crystal & case & theory & remark & result \\
\hline
amorphous InGaZnO_x (In/Ga/Zn molar ratio 1/4/1) & Ga atom (with a share of the trapped electrons; neighbours O at 1.85, 1.87 and 1.96 Å; nearest metal Ga at 2.42 Å; 1.59 Å from the defect) at an O vacancy holding one H (charge -1; as H on metal; the missing O was bonded to 3 Ga; nearest metals Ga at 1.6 Å, Ga at 1.7 Å, Ga at 2.1 Å, Ga at 3.4 Å and Ga at 3.5 Å) & LAK ΔSCF on r²SCAN geometries & not checked against measurements; a learned potential made the glass; metals trap two of the electrons, and in HSE06 such forms are almost never as stable as charge +1; without the cell's charged background, about 0.2 eV higher per unit of positive charge & Ga 2p core-level binding energy shift relative to the Ga average in the defect-free film -0.79 eV \\
the gas-phase ion-pair formation e⁻ + BMe2(SiMe3) → BMe2⁺ + SiMe3⁻ + e⁻ & - & ωB97M-V//ωB97X-D3(BJ) & not checked against measurements & thermodynamic threshold (T = 0 K) 8.66 eV \\